{"formula": "Th2N2Se", "sg": "P-3m1", "case": "substrate: AlN(0001)", "xc": "DFT-r2SCAN", "lattice mismatch strain with the AlN(0001) substrate at the best simple match [%]": 23.1, "strain ε of the best symmetry-retaining coincidence lattice with AlN(0001) [%]": 11.2, "MCIA on AlN(0001) (mismatch ≤ 2%) [Å²]": 59}